First-principles data

GePb6C7 in R3m, No. 160 was studied in optB88-vdW, where its average DOS within approximately ±0.4 eV of the Fermi level equals 0.352 states/eV per atom. Within SevenNet-0 (machine-learned potential), lithium bismuthate in R-3c, No. 167 is found to have a cell volume per atom of 13 A^3/atom. ε-Cu3Sn in Pmmn (-1% uniaxial strain along [001]) was studied in BLYP, where its average DOS within approximately ±0.2 eV of the Fermi level equals 0.287 states/eV per atom, its strain energy per atom equals 0.290 meV atom⁻¹ and its applied uniaxial stress (σ > 0 for tension) equals -0.560 GPa. Within PET-MAD-S 1.6 (machine-learned potential), matlockite-type SrFCl in P4/nmm (-1.2% biaxial strain in the (001) plane) is found to have a strain energy per atom of 1.328 meV atom⁻¹ and a ⟨σ∥⟩ (tension positive) of -0.905 GPa. Within PBEsol, SnGe2SiO8 in Cmmm, No. 65 is found to have a cell length a of 6.237 angstrom, a b of 6.347 angstrom, a cell parameter along the c axis of 5.857 angstrom, a calculated density of 6.016 g/cm³ and a mean nearest-neighbour distance of 1.860 angstrom. Na2WO4 in Fd-3m (-4.5% uniaxial strain along [111]) was studied in LDA, where its average electron effective mass equals 0.52 m_e. Within PBE0@PBE, WMo3S8 in Pmm2, No. 25 (under biaxial strain of +3% in the (010) plane) is found to have a theoretical band gap of 1.6 eV. Within PBE, Cd2HgS2Se in P3m1 (+0.8% biaxial strain in the (0001) plane) is found to have a cell volume per atom of 28 A^3/atom.